* AuGeAs (#5), point defect Se_As, at the allowed chemical potentials that minimize its formation energy: r2SCAN with HSE06 band edges formation energy with the Fermi level at midgap 0.35 eV
* lead sesquioxide (#14), point defect V_O⁰, 4e site (0.37, 0.13, 0.76), under O-rich conditions: r²SCAN E_f (unrelaxed) 2.46 eV, ΔM_tot 0.0 μ_B